First-principles data

| Compound | Symmetry | Method | Result |
|---|---|---|---|
| tetragonal ScRhGa5 | P4/mmm | HSE06 | density of states within about 0.2 eV of the Fermi level 0.235 states/eV per atom; shear modulus (Hill average) 51.65 GPa; Young's modulus (Hill average) 132.9 GPa; elastic constant C11 195.8 GPa; elastic constant C12 33.07 GPa; elastic constant C13 73.61 GPa |
| tetragonal AgCuCdSiSe4 | I-4 | PET-OMat-S (machine-learned potential) | lowest optical phonon at the zone centre (negative if imaginary) 36.07 cm⁻¹; mean lattice thermal conductivity at 300 K 0.960 W/(m K); lattice thermal conductivity across the c axis at 300 K 1.057 W/(m K); lattice thermal conductivity along the c axis at 300 K 0.766 W/(m K); mean lattice thermal conductivity at 300 K with a single isotope of each element 0.966 W/(m K) |